DFT results

[rev-vdW-DF2] PF adsorbed on the Mo (110) facet (remark: some starts fell apart, so it may be short-lived): shortest bond from adsorbate P to surface Mo = 2.36 Å, F-P bond length within the adsorbate = 1.62 Å